Within r2SCAN meta-GGA, a complex of a F-for-O substitution and a Zn-for-In substitution in bixbyite indium oxide (most stable configuration of each charge state) (remark: not checked against measurements) is found to have an algebraically smallest eigenvalue of P_ij, the elastic dipole tensor, in the 0 charge state (positive if the crystal expands) of -4.7 eV, an intermediate principal elastic dipole component, charge 0 (sign convention: positive = expansive) of -2.2 eV and an elastic dipole tensor, max. principal value (q = 0, > 0 for expansion) of -1.9 eV. an O vacancy near the interface of amorphous ZrO2 on amorphous Al2O3 (5.2 Å into the amorphous Al2O3 from interface 1, at a site bonded to 3 Al) was studied in HSE06 hybrid DFT (remark: one site in one model; a metastable level; this method missed its lab check), where its +1/0 trap level above the valence band edge of amorphous ZrO2 equals 2.37 eV, its (+1/0) charge transition level below the CBM of amorphous ZrO2 equals 2.69 eV, its +1/0 trap level above the valence band edge of amorphous Al2O3 equals 2.24 eV and its (+1/0) charge transition level below the CBM of amorphous Al2O3 equals 3.20 eV. The reaction O-AlMe(OiPr)* + N2O → O-Al(OMe)(OiPr)* + N2 (oxidant's insertion; following O-H* + AlMe2(OiPr) → O-AlMe(OiPr)* + CH4; the grafted Al is bonded to one O and one OH of the surface) on hydroxylated Al2O3(0001) of the α phase, with 15.3 bridging OH groups per nm² (1.37 nm² supercell) was studied in r2SCAN+rVV10 (remark: not checked against measurements), where its barrier height ΔE‡ referenced to the adsorbed reactant state equals 1.42 eV, its E_TS relative to the separated reactants equals 1.03 eV, its E_a,rev (from adsorbed products) equals 4.49 eV and its effective activation barrier E_eff (maximum height of any state above any preceding state, desorption included) equals 1.42 eV. The reaction H2(g) + C2H5* → H* + C2H6(g) (exchange with a surface group; the molecule's H atom bonds to the surface group's C atom, and the rest of the molecule stays on the surface) at a surface Ga atom on otherwise clean GaN(11-20) (a neighbouring N bears H, 1.14 nm² cell) was studied in rev-vdW-DF2//r2SCAN+rVV10 (remark: not checked against measurements), where its forward reaction barrier from the adsorbed state equals 1.07 eV, its transition state energy with respect to the isolated reactants equals 0.96 eV, its activation energy of the reverse reaction starting from the adsorbed products equals 1.02 eV and its ΔE‡_overall, largest rise from any state to a subsequent one, desorption step included equals 1.07 eV. Ta_Si at the C core of the vacancy-type Frank partial in silicon carbide (SiC) (space group No. 186) (4H, 1/4[0001] Burgers vector, ⟨11-20⟩ line, (0001) fault, lowest core configuration found, one defect per 12.3 Å of dislocation line) was studied in r2SCAN meta-GGA (remark: this method missed its lab check in Si), where its E_b to the dislocation (q = +1, E_b > 0 attractive) equals 1.98 eV and its E_b to the dislocation (q = 0, E_b > 0 attractive) equals 2.65 eV. Within HSE06 hybrid DFT, a complex of a Lu-for-Hf substitution and a W-for-Hf substitution in monoclinic hafnium oxide (charge 0, spin 1/2, about C1 symmetry, nucleus: O with 1 W at 2.12 Å and 3 Hf at 2.17 to 2.27 Å, 2.12 Å from the atom with the most spin) is found to have a ¹⁷O A-tensor eigenvalue of smallest magnitude of 3.84 MHz, a principal component of A(¹⁷O) with the second-largest magnitude of 5.38 MHz, a principal component of A(¹⁷O) with the largest absolute value of -10.2 MHz and an A_iso^core(¹⁷O) of 2.27 MHz. Within PBEsol on r2SCAN geometries, La migration by the vacancy mechanism in NbN (space group P-6m2) (on Nb's site, paired with a vacancy of Nb) (remark: not checked against measurements) is found to have a vacancy–solute binding energy, positive for attraction of 1.60 eV. Within RPBE, ordered W-for-Mo substitution (1 per 16 Mo sites) in molybdenum (Mo) (space group No. 229) (neutral Mo15W supercell, space group Pm-3m, uniaxial tension along [100], transverse stresses relaxed) (remark: not checked against measurements; earlier instabilities weren't tested) is found to have an ideal tensile strength (first maximum of the true stress) of 27.3 GPa and an engineering tensile strain at peak stress of 12.5 %. Within optB88-vdW//rev-vdW-DF2, chlorine transfer from adsorbed SiCl2I2 to the Si-terminated HfSi(210) surface (b < c < a setting) to form adsorbed SiClI2 (remark: the same calculation in rev-vdW-DF2 missed its lab check; it probably has a faster way to split) is found to have a transition-state energy relative to the gas-phase reactant of -2.26 eV. Within r2SCAN+rVV10 on rev-vdW-DF2 geometries, an ordered monolayer of the phosphonic acid C8H19O3P (R-PO(OH)2 → RPO3H* + H*, R = octyl, H* on a surface anion) on pristine RuO2(110) (remark: not checked against measurements; r2SCAN+rVV10's magnetism here may be an artefact; a small difference, which magnifies errors; at one density or more, without spin, though the layer may be magnetic) is found to have an incremental reaction energy per added molecule (2.55 → 3.40 nm⁻², negative if exothermic) of -2.3 eV. rutile TiO2 with 1 Zn for Ti and 2 Ta for Ti in 16 formula units (lowest arrangement found, stress-free, space group Cm, the ideal rutile cell's axes a ≤ b) was studied in DFT-LDA (remark: the same calculation in r2SCAN+rVV10 missed its lab check; the rutile cell can't hold a distortion that may lower it; functionals disagree on how polar it is; the cell is polar, so this may be a frozen ferroelectric's response; undoped rutile TiO2 comes out much too soft), where its soft-mode frequency ω_s in the a direction equals 60 1/cm, its soft-mode frequency (E ∥ b) equals 60 1/cm, its frequency of the soft mode polarized along c equals 45 1/cm, its proportion of the ionic dielectric response along a arising from the soft phonon equals 0.13, its proportion of the ionic dielectric response along b arising from the soft phonon equals 0.13 and its ratio of the soft-mode dielectric strength to the ionic permittivity along c equals 0.71. A Gd-for-Ti substitution in anatase titanium dioxide was studied in HSE06 hybrid DFT (remark: a charge may not be stable; a further charge may be stable; not checked against measurements), where its maximum stable charge state equals 2 e. Within r2SCAN on HSE06 geometries, a Rh-for-Sn substitution in cassiterite (tin dioxide) (charge +1, spin 1, about D2h symmetry, nucleus: Sn with 6 O at 2.05 to 2.14 Å, 3.72 Å from the atom with the most spin, mean of 4 alike) is found to have an atomic spin population (Voronoi partitioning) of 0.000 electrons. solid Mn(SiCl3)(CO)5 (molecular crystal, space group P21/c, 8 formula units per primitive cell) was studied in r2SCAN+rVV10//rev-vdW-DF2 (remark: the same calculation in rev-vdW-DF2 missed its lab check on differences between like compounds; melting and decomposition are ignored; a very soft mode may overstate the entropy and pressure), where its log10(p_vap/Pa) at 25 °C equals 0.2. Within HISS, a complex of a Be-for-Al substitution and a vacancy on the N sublattice in aluminum nitride (AlN) (overall spin moment 0 μB when the defect charge is 0, 1 μB when it is -1) (remark: such values missed their lab check) is found to have a vertical emission energy for recombination of a conduction band electron with the defect in charge state 0 of 0.05 eV, a Franck-Condon photoionization energy for electron release from charge -1 of 1.83 eV, a vertical luminescence energy for valence-band hole capture, initial defect charge -1 of 4.79 eV and an optical ionization energy (vertical) for hole detrapping from charge 0 of 6.57 eV. A complex of a Mg-for-Ga substitution and a N-for-P substitution in gallium phosphide (GaP) (net charge -1 e) was studied in r2SCAN meta-GGA, where its Ga Bader charge (mean of 3 atoms, 2.5 Å from defect centre) equals 0.98 e, its P Bader charge (mean of 3 atoms, 3.2 Å from defect centre) equals -1.02 e, its P Bader charge (mean of 5 atoms, 3.8 Å from defect centre) equals -0.82 e, its Ga Bader charge (mean of 5 atoms, 4.1 Å from defect centre) equals 0.79 e, its Bader charge on a single P atom at 4.5 Å from the defect centre equals -0.81 e and its P Bader charge (mean of 2 atoms, 4.6 Å from defect centre) equals -0.81 e.